Calculated properties

Compound, Space group, System, Functional, Surface energy [J/m2]
Hf₂NbO₂N₃, Cmcm, (100)-oriented surface, r2SCAN, 1.15